DFT results

Within PBEsol, substitutional La on the Pu site in PuRu2Si2 (space group I4/mmm) (1 out of 5) is found to have a density of electronic states g(E) within roughly 0.4 eV on either side of the Fermi level of 1.524 states/eV per atom, an electron spin polarization in an energy window around EF of 65.62 %, a net μ_spin per cell of 20.53 Bohr magnetons and a largest single-site spin moment (m_max) of 4.851 Bohr magnetons.
Within rev-vdW-DF2, an isolated sheet of HfTi2Te6 (space group P-31m) (1-layer) (remark: doubtful) is found to have a work function Φ of 4.91 eV.
the TaNiSi (10-10) surface (space group P-62m) (10.6 Å thick film) was studied in BEEF-vdW, where its work function Φ equals 4.12 eV.
Cd2HgO3 (space group R-3m) was studied in vdW-DF2, where its density of electronic states g(E) within roughly 0.2 eV on either side of the Fermi level equals 0.274 states/eV per atom.
Ge4Sn4Se3STe4 (space group Pm) was studied in PBE0 (remark: doubtful: it includes the strain energy of another functional's geometry), where its enthalpy of mixing ΔH_mix from the R3m end members GeSnSTe and GeSnSeTe equals -0.470 meV per atom.
Within PBEsol, inverse Heusler Mn2CoGe (space group F-43m) (remark: doubtful) is found to have a density of electronic states g(E) within roughly 0.4 eV on either side of the Fermi level of 0.778 states/eV per atom, an electron spin polarization in an energy window around EF of 64.44 % and a largest single-site spin moment (m_max) of 2.579 Bohr magnetons.
Within v2-sregTM, the Pd3Au (100) surface (space group I4/mmm) (3.9 Å thick film) is found to have a work function Φ of 5.24 eV.
A thin film exposing the (100) face of LaTi2Ga4 (~14 Å thick, indexed on the ordered crystal's axes, outermost Ga replaced by Al) was studied in HISS, where its density of electronic states g(E) within roughly 0.2 eV on either side of the Fermi level equals 0.719 states/eV per atom.
the ScTiIrNi (110) surface (space group F-43m) (6.6 Å thick film) was studied in HISS+SOC, where its theoretical band gap equals 0.00 eV.
Neutral N at an interstitial site in Mo12IrNiAl2 (space group Pmm2) (32-atom supercell) was studied in HISS, where its density of electronic states g(E) within roughly 0.4 eV on either side of the Fermi level equals 0.519 states/eV per atom.
A sheet of GeAs2Te4 (space group R-3m) (1 layer) was studied in r2SCAN, where its electron effective mass m* equals 0.06 m_0.
A neutral Ga-on-Ti antisite in TiFe2Ga (space group Fm-3m) (32-atom cell) was studied in r2SCAN (remark: doubtful), where its average nearest-neighbor outward relaxation at the defect site equals -0.071 Å and its maximum host-atom displacement equals 0.071 Å.